* ZnBeI₃Br (P1): TASK conduction-band effective mass 1.13 m_0
* Al₆Mg₂CaC₆ (P3̄1m): PBEsol conduction-band effective mass 0.42 m_0
* SrNaTeI (R3m): PBEsol conduction-band effective mass 0.24 m_0
* K4CdAs2 (R-3m): PBEsol conduction-band effective mass 0.23 m_0